First-principles data

DFT-PBEsol predicts that fluorite-type PtSn2 (-0.75% equibiaxial strain in (111)) has a calculated band gap of 0.0 eV.
DFT-HSE06 predicts that AgCd2GaO4 (space group C2) has an onset of the high-absorption region (α ≥ 10/μm) of 1.449 eV, a spectral reflectance at 589 nm of 14.96 %, a n(589 nm) of 2.103, an extinction coefficient at 589 nm of 0.512, a n(193 nm) of 1.922 and an extinction coefficient at 193 nm of 0.551.
SevenNet-0 (machine-learned potential) gives rhombohedral CoAgAu5 (space group R3m, no. 160) (remark: without LO-TO splitting) a highest phonon wavenumber at q = 0 (without LO–TO splitting) of 213 1/cm.
DFT-r2SCAN predicts that Co2AgCu2In (space group P3m1) has a net magnetic moment μ of 0.5 μB/atom.
DFT-r2SCAN predicts that orthorhombic Pb3ZrTiRuO9 (space group Amm2, no. 38) has an E_form of -2.1 eV atom⁻¹.
DFT-HSE06 gives tetragonal SrVNiAs2 (space group I-4m2, no. 119) a calculated band gap of 0.0 eV.
DFT-PBEsol gives trigonal Al2TeO6 (space group P-31m, no. 162) a volume per atom of 9 Å3/atom.
DFT-PBEsol predicts that monoclinic Ca5MgTe5S (space group Cm, no. 8) (remark: doubtful) has a m_e* of 0.37 m_e.